Simulation summary

crystal	symmetry	case	theory	remark	result
CuAu-type PtNi	-	cadmium substitutional on platinum, dopant: Cd, 12.5%	vdW-DF-cx+SOC	-	density of states within about 0.4 eV of the Fermi level 1.537 states/eV per atom; largest orbital moment on one atom, in size 0.070 μB
V2Ta5C7	R-3m	nitrogen substitutional on carbon (site 3 of 4), dopant: N, 14.3%	DFT-HSE06	-	density of states within about 0.4 eV of the Fermi level 0.334 states/eV per atom
Cr3Si-type Mo3Si	-	-	mBEEF	doubtful: the average over energy may be far from the value at the Fermi level itself, and can even change the other way	density of states within about 0.4 eV of the Fermi level 0.471 states/eV per atom
AlCo6Ta	P-6m2	-	DFT-HSE06	-	density of states within about 0.4 eV of the Fermi level 0.258 states/eV per atom; spin polarisation near the Fermi level -6.34 %; largest spin moment on one atom 1.665 μB
Pd5Si	Cmcm	neutral vacant palladium site (next to 12 Pd), periodic cell with 36 atoms	DFT-PBEsol	-	density of states within about 0.4 eV of the Fermi level 0.700 states/eV per atom
Ru6CaP4	P-6m2	-	DFT-HSE06	-	density of states within about 0.4 eV of the Fermi level 0.342 states/eV per atom
SnAu5Ag3	Imm2	-	MS-B86bl	-	density of states within about 0.4 eV of the Fermi level 0.282 states/eV per atom
SnAu3Ag	C2/c	-	DFT-HSE06	-	density of states within about 0.4 eV of the Fermi level 0.236 states/eV per atom